- ZnSe, doped with 10^18 cm⁻³ Na, grown at 1000 °C with anion share 1: VASP (PBEsol with hybrid band edges) log10 of the compensating charge density in cm⁻³ 17.57, supersaturation in energy terms -0.0479 eV